sinoite (disilicon dinitride oxide), Si-site Cu, q = -1, S = 1, approximate C1 symmetry | r2SCAN on HSE06 geometries | spin population summed over all Cu atoms 0.93 electrons | spin population summed over all N atoms 0.85 electrons | spin population summed over all O atoms 0.17 electrons | spin population summed over all Si atoms 0.05 electrons
amorphous HfO₂ with 6.7 OH/nm², reaction O-[C4H12NSi]* + Hf(MeCp)2Me2 → O-Hf(MeCp)2Me* + [C4H12NSi]Me (Hf(MeCp)2Me2 = dimethylbis(methylcyclopentadienyl)hafnium) at a full inhibitor layer of bis(dimethylamino)dimethylsilane (bound by SiMe2(NMe2)2 + H* → SiC4H12N* + C2H7N; 1.7 per nm²), slab cell with a surface area of 1.19 nm² | optB88-vdW//r2SCAN+rVV10 (remark: not checked against measurements; from a constrained structure, not a true saddle; one patch of a glass that a learned potential made; other bonds change too) | apparent activation energy relative to the separated reactants 2.85 eV